Computed values

crystal	symmetry	theory	remark	result
Zn5Ga	P-62m	r2SCAN	-	formation energy 0.05 eV per atom
Ag4 Pd3 Y2	C2/m, #12	r2SCAN	-	electrons per atom (filled shells, Y 4d) 2.1; band centre from the Fermi level (filled shells, Y 4d) -2.74 eV; electrons per atom (filled shells, Pd 4d) 9.4; band centre from the Fermi level (filled shells, Pd 4d) -2.84 eV; electrons per atom (filled shells, Ag 4d) 9.8; band centre from the Fermi level (filled shells, Ag 4d) -5.04 eV
VPtGe	P21/m	r2SCAN	-	resistivity times mean free path along worst axis 38.5 ×10⁻¹⁶ Ω m²
Li2 O3 Tc1	C2/c, #15	r2SCAN	-	electron mass (along a) 6.5 m_e; electron mass (normal to the ab plane) 26 m_e
Al7 Ga2 Y3	Cmmm, #65	r2SCAN	metallic, and in good metals electrons carry most of the heat	bulk over shear modulus 1.45; longitudinal sound speed 6.08 km/s; transverse sound speed 3.64 km/s; mean sound speed 4.03 km/s; Debye temperature 444 K; minimum lattice thermal conductivity 1.0 W/(m K)
Sc5CoAu2	Pbam	r2SCAN	-	unscreened plasma energy of free electrons 2.20 eV; least unscreened plasma energy over polarisations 1.61 eV; lowest plasmon 12.69 eV; sunlight absorbed by an opaque piece 46 %; daylight through a 10 nm film 27 %; width of hyperbolic range 0.00 eV
Br2 O3 Te1 Zn2	Pccn, #56	r²SCAN+rVV10	-	mean Bader basin volume (Zn) 11.1 Å³; mean Bader basin volume (Te) 19.8 Å³; mean Bader basin volume (Br) 37.4 Å³; mean Bader basin volume (O) 14.1 Å³
Cs2 O12 Ta3 U1	R-3m, #166	r2SCAN	-	volume 16.9 Å³ per atom
Ba1 Ca1 Mg1 Sb2	Cmc2_1, #36	r²SCAN with spin–orbit coupling	-	valence spin splitting 26 meV; valence spin splitting coefficient α 0.50 eV Å; conduction spin splitting 0.00 meV; conduction spin splitting coefficient α 0.08 eV Å
Na3CeSm2S6	C2/m	HSE06	4f levels left out	computed least direct gap 2.84 eV
Al2 Au1 Pd2	P4/mbm, #127	r2SCAN	-	wavelength (dip in reflectance) 560 nm; reflectance (dip in reflectance) 41 %
Ca2 Na3 O6 Re1	C2/m, #12	r2SCAN	-	formation energy -2.28 eV per atom
Ru4 Ta3 Zn1	P4/mmm, #123	r2SCAN	-	formation energy -0.46 eV per atom
Cr1 Ga1 V2	P4_2/mmc, #131	r2SCAN	-	volume 13.9 Å³ per atom
Chevrel-phase YbMo6S8	-	r2SCAN	-	interband ε2 (0.5 eV) 11; interband ε2 (0.75 eV) 5.1; interband ε2 (1 eV) 3.9; interband ε2 (1.25 eV) 2.5; interband ε2 (1.5 eV) 1.7; interband ε2 (2 eV) 11
Ca7Ge3N2	Cmmm	r2SCAN	-	field gradient Vzz (N) 0.71 ×10²¹ V/m²; field gradient's asymmetry (N) 0.08; quadrupole coupling size (N) 0.350 MHz; highest NQR line (N) 0.269 MHz